formula	symmetry	functional	remark	E$_{f}$ [eV atom⁻¹]
BaAl$_{2}$S$_{2}$Se$_{2}$	Cccm	PET-OMat-S (machine-learned potential)	-	-1.41
Ge2SSe	P21/c	rev-vdW-DF2	-	-0.32
Mg$_{2}$NH	Fd$\bar{3}$m	optB88-vdW	doubtful: it includes the strain energy of another functional's geometry	-0.80
La$_{3}$ScO$_{6}$	R3	PBEsol	-	-3.46
RuCo$_{2}$Cu$_{4}$Au$_{2}$	Immm	PET-OMat-S (machine-learned potential)	-	0.22
Zr$_{6}$C$_{3}$O$_{2}$	C2/m	HSE06	-	-1.66
Pt2ZnSi2	C2/m	SOGGA11	doubtful: it includes the strain energy of another functional's geometry	-0.51
Li$_{3}$Ag$_{8}$	C2/m	PET-OMAD-S (machine-learned potential)	-	-0.14
GaAl$_{3}$BAs$_{5}$	Imm2	HSE06	doubtful: it includes the strain energy of another functional's geometry	-0.37
Sc$_{3}$AsTe$_{2}$	C2/c	PBEsol	-	-1.29
Na3CoO2	P42/mnm	PBEsol	-	-1.08
W$_{4}$Se$_{5}$Te$_{3}$	Cm	rev-vdW-DF2	-	-0.35